| compound | space group | case | lab value | theory | result |
|---|---|---|---|---|---|
| TlGaSeS | Fmmm | - | - | PBEsol | ΔH$_{f}$ -0.57 eV per atom |
| ScBiAl$_{2}$O$_{6}$ | R3 | point defect Vac$_{\mathrm{Sc}}^{0}$, 40-atom cell | - | r²SCAN | largest local spin magnetic moment μ$_{spin}$ 0.234 Bohr magnetons |
| antimony selenide | Pnma | nanosheet, 2 layers | Sb2Se3 (Pnma): electron affinity = 4.15 eV | HSE06 | CBM depth below vacuum 4.10 eV |
| ordered Ta$_{0.5}$Nb$_{0.5}$C (0 1 0) surface | C2/m | 14.2 Å film | - | PET-OMat-S (machine-learned potential) | E$_{surf}$ 2.80 J/m^2 |
| lanthanum aluminate (1 0 0) surface | I4/mcm | 8.1 Å film | - | PBE | CBM depth below vacuum 2.38 eV |
| GaAlNAs | Pmm2 | point defect C$_{\mathrm{N}}$, 1 in 8 | - | PET-OMat-S (machine-learned potential) | substitutional energy 1.76 eV |
| PbBi | P4/mmm | (110) surface, 7.3 Å film | - | PBE | work function Φ 3.90 eV |
| KSrCO$_{3}$F | P$\bar{6}$m2 | - | - | PBEsol | ΔH$_{f}$ -2.48 eV per atom |